DFT results

When carbon at the oxygen position adjacent to tin at the hafnium position in m-hafnia (on the O site with 4 Hf neighbours at a mean 2.20 Å, net spin 2 μB at charge 0 and 1 μB at charge -1, in a metastable form at charge 0) is calculated with DD-r²SCAN (remark: one charge is never the lowest (negative U); such values missed their lab check), the vertical emission energy for radiative electron capture at charge state 0 is 2.41 eV and the vertical excitation energy from the defect level to the CBM, initial charge state -1 is 4.48 eV. We ran HISS on aluminum at the silicon position adjacent to zirconium at the silicon position in alpha-quartz silicon dioxide in No. 154 (net spin 2 μB at charge +1 and 1 μB at charge 0, in a metastable form at charge 0) (remark: it has rearranged away from the named sites; the same atoms are lower as another defect; such values missed their lab check) and found that its vertical emission energy for radiative electron capture at charge state +1 is 5.37 eV and its optical ionization energy (vertical) for hole detrapping from charge +1 is 3.61 eV. When a nitrogen interstitial defect in ordered Hf₀.₅Zr₀.₅O₂ in No. 7 (net spin 0 μB at charge +3 and 1 μB at charge +2, in a metastable form at charge +3) is calculated with HISS (remark: such values missed their lab check), the vertical emission energy for radiative electron capture at charge state +3 is 3.47 eV. When aluminum on a lattice site adjacent to interstitial silicon in diamond cubic silicon (net spin 1 μB at charge +2 and 0 μB at charge +1) is calculated with HISS (remark: it has rearranged away from the named sites; such values missed their lab check), the vertical emission energy for radiative electron capture at charge state +2 is 1.00 eV, the vertical excitation energy from the defect level to the CBM, initial charge state +1 is 1.02 eV, the vertical emission energy for recombination of a valence band hole with the defect in charge state +1 is 0.40 eV and the optical ionization energy (vertical) for hole detrapping from charge +2 is 0.42 eV. When N on O's site in hexagonal La2O3 in P-3m1 (net spin 1 μB at charge +2 and 0 μB at charge +1) is calculated with DFT (r2SCAN) (remark: one charge is never the lowest (negative U); the host also self-traps holes; such energies were too low in their lab check), the vertical emission energy for recombination of a valence band hole with the defect in charge state +1 is 0.14 eV and the optical ionization energy (vertical) for hole detrapping from charge +2 is 2.47 eV. When rhenium at the aluminum position in corundum (aluminum oxide) (net spin 1 μB at charge +3 and 2 μB at charge +2) is calculated with hybrid DFT (HSE06) (remark: such energies were too low in their lab check), the vertical emission energy for radiative electron capture at charge state +3 is 5.80 eV, the vertical excitation energy from the defect level to the CBM, initial charge state +2 is 8.07 eV and the optical ionization energy (vertical) for hole detrapping from charge +3 is 2.31 eV. We ran DFT (r2SCAN) on gallium at the silicon position adjacent to the silicon vacancy in 4H-silicon carbide (on the hexagonal site of Si and the hexagonal site of Si, net spin 1 μB at charge 0 and 2 μB at charge -1, in a metastable form at charge -1) (remark: the same atoms are lower as another defect; may be a broken-symmetry spin state; the spin is unsure; the pair isn't bound at some charges; such energies were too low in their lab check) and found that its vertical emission energy for radiative electron capture at charge state 0 is 1.93 eV, its vertical excitation energy from the defect level to the CBM, initial charge state -1 is 2.36 eV, its vertical emission energy for recombination of a valence band hole with the defect in charge state -1 is 0.25 eV and its optical ionization energy (vertical) for hole detrapping from charge 0 is 0.68 eV. We ran DD-r²SCAN on tellurium at the oxygen position in bixbyite indium(III) oxide in No. 206 (net spin 0 μB at charge +4 and 1 μB at charge +3) (remark: it has rearranged away from the named sites; one charge is never the lowest (negative U); the host also self-traps holes; such values missed their lab check) and found that its vertical emission energy for recombination of a valence band hole with the defect in charge state +3 is 1.13 eV. When copper at the zirconium position in m-zirconium dioxide (net spin 2 μB at charge +1 and 1 μB at charge 0) is calculated with HISS (remark: the same atoms are lower as another defect; such values missed their lab check), the vertical emission energy for radiative electron capture at charge state +1 is 3.95 eV. When Ge on Hf's site in HfSiO4 in I41/amd (net spin 0 μB at charge 0 and 1 μB at charge -1) is calculated with hybrid DFT (HSE06) (remark: one charge is never the lowest (negative U); such energies were too low in their lab check), the vertical emission energy for radiative electron capture at charge state 0 is 1.44 eV, the vertical excitation energy from the defect level to the CBM, initial charge state -1 is 4.67 eV, the vertical emission energy for recombination of a valence band hole with the defect in charge state -1 is 2.57 eV and the optical ionization energy (vertical) for hole detrapping from charge 0 is 5.80 eV. When iridium at the gallium position in β-gallium(III) oxide (on the Ga site with 6 O neighbours at a mean 2.00 Å, net spin 1 μB at charge +1 and 0 μB at charge 0) is calculated with DD-r²SCAN (remark: such values missed their lab check), the vertical emission energy for radiative electron capture at charge state +1 is 1.76 eV and the vertical excitation energy from the defect level to the CBM, initial charge state 0 is 3.42 eV. When interstitial Ta in wurtzite GaN in P63mc (net spin 0 μB at charge +5 and 1 μB at charge +4) is calculated with DD-r²SCAN (remark: the same atoms are lower as another defect; an unsure charge correction; such values missed their lab check), the vertical emission energy for radiative electron capture at charge state +5 is 2.05 eV, the vertical excitation energy from the defect level to the CBM, initial charge state +4 is 3.60 eV, the vertical emission energy for recombination of a valence band hole with the defect in charge state +4 is 0.09 eV and the optical ionization energy (vertical) for hole detrapping from charge +5 is 1.64 eV.